First-principles data

| Formula | Space group | Functional | Atomic volume [Å³/atom] |
|---|---|---|---|
| YAgAl3 | I4mm | r2SCAN meta-GGA | 19.6 |
| CoGeS | P2_1 | r2SCAN meta-GGA | 14.3 |
| Fe11Ga13O32 | P-1 | r2SCAN+U | 10.5 |
| Cs2LiPdF6 | C2/m | r2SCAN meta-GGA | 17.5 |
| Sc8CP3Te4 | R-3m | r2SCAN meta-GGA | 21.1 |
| Lu2Co2Pb | Cmmm | r2SCAN meta-GGA | 20.2 |
| Fr2Fe2Cl7 | Cm | r2SCAN+U+rVV10 | 35.0 |
| CuFeI2Cl2 | C2 | r2SCAN+U+rVV10 | 30.2 |
| LaPtH5 | C2/c | r2SCAN meta-GGA | 10.6 |
| Rb5NaF6 | C2/m | r2SCAN meta-GGA | 20.6 |
| Ag8Zn3In2 | P2/m | r2SCAN meta-GGA | 17.9 |
| YMg2Zn | F-43m | r2SCAN meta-GGA | 21.7 |
| Y4RuSn | C2/c | r2SCAN meta-GGA | 28.0 |
| TaCoRhPd | Pmmm | r2SCAN meta-GGA | 14.0 |
| La2FeSn2 | C2/m | r2SCAN meta-GGA | 27.8 |
| TiTaMo | C2/m | r2SCAN meta-GGA | 16.7 |
| Rb2ScPuS4 | P2/m | r2SCAN+rVV10 | 26.2 |
| TaCoGa5 | P4/mmm | r2SCAN meta-GGA | 15.1 |
| Th6IrCl15 | Im-3m | r2SCAN+rVV10 | 32.1 |
| GdCdGa | P-62m | r2SCAN meta-GGA | 22.5 |
| (NH4)2C4O4 | P21/c | r2SCAN+rVV10 | 8.4 |
| ordered Sn0.25Ge0.75Se | Pm | r2SCAN+rVV10 | 24.5 |
| Y2GaSn | Amm2 | r2SCAN meta-GGA | 25.7 |
| Au7Zn3 | C2/m | r2SCAN meta-GGA | 16.5 |
| PbPaBr6 | R-3 | r2SCAN+rVV10 | 35.0 |
| Sr2Au5Zn2 | P4/mmm | r2SCAN meta-GGA | 21.6 |
| C3H5F5N2Ti | P-1 | r2SCAN+rVV10 | 10.2 |
| Tl2UBr2Cl4 | C2/m | r2SCAN+U | 33.2 |
| K3MnO4 | P213 | r2SCAN+U | 17.3 |
| Co12Pt17 | I-43m | r2SCAN meta-GGA | 13.7 |
| ordered TaGa1.5Al1.5 | P-4m2 | r2SCAN meta-GGA | 15.6 |
| Cs2EuTa6Cl18 | R-3 | r2SCAN+rVV10 | 24.7 |